hybrid DFT (HSE06) run on NbOI3 [P-421m] finished: calculated E_g^dir = 1.42 eV
hybrid DFT (HSE06) run on AlAcF6 [R-3m] finished: calculated E_g^dir = 9.95 eV
PBE0 run on K3CO3F [R-3c] finished: calculated E_g^dir = 6.45 eV, theoretical density = 2.47 g/cm³, energy relative to competing phases = 6 meV atom⁻¹
hybrid DFT (HSE06) run on NiRbCsAs2 [Cmcm] finished: calculated E_g^dir = 1.88 eV